Calculations on TaTe5 (010) in Cmcm (top layer 2 Te, then Te) with r²SCAN+rVV10 yield a vacuum work function of 4.19 eV.